Simulation summary

At the GGA-PBEsol level, the point defect Si_Ga in intermetallic Sc3Ga (Pm-3m) (Si doping level: 25%) shows a DOS within ~0.4 eV of EF of 1.292 states/eV per atom.

At the SG4 level, the neutral point defect Mo_Si (next to 6 Co, 1 Mo and 6 Si) in molybdenum cobalt silicide (MoCo3Si4) (R3) (32-atom supercell) shows a DOS within ~0.4 eV of EF of 0.761 states/eV per atom.

According to rev-vdW-DF2, a neutral Hf interstitial in Hf3ZrSe3Te5 (P3m1) (48-atom cell) has a DOS within ~0.4 eV of EF of 0.322 states/eV per atom.

According to BEEF-vdW, the point defect Ta_Zr (site 4 of 6) in zirconium iridium antimonide (Zr10IrSb5) (C2) (1/20 substitution) has a DOS within ~0.4 eV of EF of 0.804 states/eV per atom.

At the r²SCAN level, C substituting for N (site 2 of 2) in Ti4ZnN3 (P63/mmc) (5.56% C) shows a DOS within ~0.4 eV of EF of 0.455 states/eV per atom.

At the TPSS level, magnesium platinum gallium germanide (Mg3PtGa3Ge2) (P-62m) shows a DOS within ~0.4 eV of EF of 0.225 states/eV per atom.

At the vdW-DF3-opt1 level, Ta2Sn3S2Se8 (P3m1) shows a DOS within ~0.4 eV of EF of 0.316 states/eV per atom.

According to r²SCAN+D3(BJ), a neutral Sc vacancy (site 1 of 3) in Sc5As4Se (Immm) (30-atom cell) has a DOS within ~0.4 eV of EF of 0.133 states/eV per atom.

According to r²SCAN, the neutral point defect Al_C in AlNbCN (P3m1) (36-atom supercell) has a DOS within ~0.4 eV of EF of 0.371 states/eV per atom.

According to HSE, the point defect Al_Ga in intermetallic Ba2Pt5Ga4 (Fmmm) (1/12 substitution) has a DOS within ~0.4 eV of EF of 0.306 states/eV per atom.

According to TM, a neutral Au vacancy (10-fold site) in Au4Ag7 (P-6m2) (33-atom cell) has a DOS within ~0.4 eV of EF of 0.286 states/eV per atom.

According to MS2, WSi2C3 (P3m1) has a DOS within ~0.4 eV of EF of 0.293 states/eV per atom.

According to GGA-PBEsol, the point defect Pd_In in antiperovskite Sc3InN (Pm-3m) (Pd doping level: 25%) has a DOS within ~0.4 eV of EF of 0.583 states/eV per atom.

At the r²SCAN level, intermetallic MgYAu2 (Fm-3m) shows a DOS within ~0.4 eV of EF of 0.501 states/eV per atom.

According to HSE, calcium ruthenium nickel silicide (CaRuNiSi2) (I-4m2) has a DOS within ~0.4 eV of EF of 0.267 states/eV per atom.

At the HSE level, ordered WReS0.5Se3.5 (P1) shows a DOS within ~0.4 eV of EF of 0.305 states/eV per atom.

According to r²SCAN, the neutral point defect V_C (site 2 of 3) in niobium titanium carbide (Nb2Ti3C5) (R-3m) (40-atom supercell) has a DOS within ~0.4 eV of EF of 0.280 states/eV per atom.

According to GGA-PBEsol, a neutral In interstitial in BaAu2In (R-3m) (32-atom cell) has a DOS within ~0.4 eV of EF of 0.538 states/eV per atom.

At the r²SCAN level, the point defect Zr_La (next to 12 La) in intermetallic La5Au (P4/mmm) (1/20 substitution) shows a DOS within ~0.4 eV of EF of 1.254 states/eV per atom.

At the GGA-PBEsol level, Ta substituting for Ti in TiNi2ZnAl4 (I4/mmm) (1 in 4) (remark: doubtful: it relaxed to a cell whose proportions differ from the given one's by over 8%) shows a DOS within ~0.4 eV of EF of 0.387 states/eV per atom.

At the HSE level, the point defect Pb_Tl (site 2 of 2) in gold thallium antimonide (AuTlSb) (Pna21) (1/8 substitution) shows a DOS within ~0.4 eV of EF of 0.258 states/eV per atom.

According to SOGGA, the neutral point defect V_Pt in intermetallic Rh4PtGa5 (P4/mmm) (40-atom supercell) has a DOS within ~0.4 eV of EF of 0.354 states/eV per atom.

According to GGA-PBEsol, SrB2NbO6 (R-3) has a DOS within ~0.4 eV of EF of 0.672 states/eV per atom.

According to GGA-PBEsol, the point defect Au_Co in intermetallic SrCo2Al9 (P6/mmm) (1/4 substitution) has a DOS within ~0.4 eV of EF of 0.278 states/eV per atom.